Calculated properties

Q: What does r²SCAN with HSE06 band edges give for N at an interstitial site in ferroelectric orthorhombic zirconia (remark: a lower state may be missing; a further charge may be stable)?
A: The highest thermodynamically stable charge state is 3 e and the minimum stable charge state is -3 e.

Task: estimate the r²SCAN with HSE06 band edges result for Be on Si's site in 4H-SiC (P63mc) (on the 2b site with 4 C neighbours at a mean 1.89 Å) (remark: a lower state may be missing; a further charge may be stable).
Answer: highest thermodynamically stable charge state 0.00 e and minimum stable charge state -2 e